DFT results

When MgZn3O4 in R-3m, No. 166 (under 2 GPa) is calculated with PBEsol (remark: without LO-TO splitting), the top zone-centre optical mode is 585 1/cm.